DFT results

Within r²SCAN+D3(BJ)-ATM, Li3Ta3O8N in P-1 (close pair) is found to have a defect–defect interaction energy (negative if attractive) of -1.794 eV.
Within DFT (PBEsol), the La<sub>Ba</sub> defect in BaCrS<sub>2</sub> in P4/nmm (1-in-8 replacement) is found to have a calculated gap between the highest occupied and lowest unoccupied levels of 0.000 eV.
Within DFT (PBEsol), a neutral Nb vacancy (site 2 of 5) in Nb11Mo in C2/m (36-atom cell, Mo-rich) is found to have an E<sub>form</sub> of 3.09 eV.
a Ti<sub>5</sub>Sb(100) slab in Cmmm (12.0-Å-thick slab) was studied in DFT (PBEsol), where its D(E) averaged from about 0.2 eV below to about 0.2 eV above E<sub>F</sub> equals 1.323 states/eV per atom.
The Ni<sub>Cu</sub> defect in La<sub>4</sub>CuZn in P4/mmm (1-in-4 replacement) was studied in hybrid DFT (HSE06), where its substitution energy equals 0.04 eV.
The Cd<sub>In</sub> defect (6-fold site) in inverse spinel MgIn<sub>2</sub>O<sub>4</sub> in Imma (1-in-8 replacement) was studied in DFT-LDA (remark: doubtful: it includes the strain energy of another functional's geometry), where its substitution energy equals 3.16 eV.
a NiVO<sub>4</sub>(110) slab in C2/m (10.5-Å-thick slab) was studied in DFT (PBEsol), where its calculated bandgap equals 0.00 eV.
Within DFT (PBEsol), a MnFe<sub>4</sub>PtNi<sub>4</sub>(110) slab in P4mm (7.2-Å-thick slab) is found to have a D(E) averaged from about 0.2 eV below to about 0.2 eV above E<sub>F</sub> of 1.070 states/eV per atom, a spin polarization near E<sub>F</sub> of -50.78 % and a maximum site-projected spin moment of 3.970 μB.
PtAu in Pmmn was studied in r²SCAN+SOC, where its D(E) averaged from about 0.4 eV below to about 0.4 eV above E<sub>F</sub> equals 0.794 states/eV per atom.
Within DFT (PBEsol), a Sc<sub>2</sub>Ru<sub>3</sub>In(100) slab in Cmmm (6.6-Å-thick slab) is found to have an E<sub>vac</sub> − E<sub>F</sub> of 4.43 eV.
a MgIr<sub>2</sub>O<sub>6</sub>(001) slab in P4<sub>2</sub>/mnm (18.5-Å-thick slab) was studied in DFT-LDA, where its D(E) averaged from about 0.2 eV below to about 0.2 eV above E<sub>F</sub> equals 0.576 states/eV per atom.
The Ga<sub>Sn</sub> defect in Ti<sub>3</sub>Sn in Pm-3m (1-in-8 replacement) was studied in hybrid DFT (HSE06), where its D(E) averaged from about 0.4 eV below to about 0.4 eV above E<sub>F</sub> equals 0.899 states/eV per atom.
Within rMS-RPBEl, the (110) surface of Sc3AgIn2 in P4/mmm (7.1 Å film) is found to have an E<sub>vac</sub> − E<sub>F</sub> of 3.68 eV.
The neutral V<sub>Pt</sub> defect (site 2 of 4) in Ta<sub>2</sub>Pt<sub>9</sub>Al in P4/mmm (relative to the pure elements, supercell of 24 atoms) was studied in hybrid DFT (HSE06) (remark: doubtful: it includes the strain energy of another functional's geometry), where its E<sub>form</sub> equals 2.10 eV.
Within hybrid DFT (HSE06), a HfRu<sub>2</sub>Ge(110) slab in Fm-3m (4.4-Å-thick slab) is found to have an E<sub>vac</sub> − E<sub>F</sub> of 4.13 eV.
Within hybrid DFT (HSE06), the Sn<sub>Sb</sub> defect (next to 4 Al) in InAl<sub>3</sub>P<sub>2</sub>Sb<sub>2</sub> in R3m (1-in-8 replacement) (remark: doubtful) is found to have a calculated largest energy gap near the Fermi level of 0.594 eV, a total magnetic moment per cell of 0.000 μB and a maximum site-projected spin moment of 0.000 μB.